Mg3Ag3Zn2Ga in P-62m by r2SCAN => elastic shear modulus 31.7 GPa, elastic modulus 83.2 GPa, Poisson's ratio ν 0.31, density 6.45 g/cm^3, bulk modulus B 73.0 GPa, universal elastic anisotropy index 0.28
SrBr2·6H2O in P321 by r2SCAN+rVV10 => elastic shear modulus 9.7 GPa, elastic modulus 25.6 GPa, Poisson's ratio ν 0.32, density 2.52 g/cm^3, bulk modulus B 23.0 GPa, universal elastic anisotropy index 0.31 [experimental value: density 2.386 g/cm³ (hexagonal, 298 K)]